Calculated properties

layered hexagonal (held flat) AlN with B on 8.33% of the cation sites, with the dopants confined to every second basal plane, stress-free, Al44B4N48 cell by DFT (r2SCAN) (remark: not checked against measurements) -> energy relative to the wurtzite phase 270.7 meV per formula unit
SiH4 adsorbed on bare GaN(10-10), coverage 1.01 per nm², intact by r2SCAN+rVV10 (remark: not checked against measurements; at best metastable, as a reacted form is lower in r2SCAN+rVV10) -> adsorption energy (negative if bound) -0.50 eV